Simulation summary

gaseous CoCp(CO)(thf)⁺, doublet, cation of: carbonyl(cyclopentadienyl)(tetrahydrofuran)cobalt; ωB97M-V//ωB97X-D3(BJ); electronic energy of the quartet relative to the doublet 0.37 eV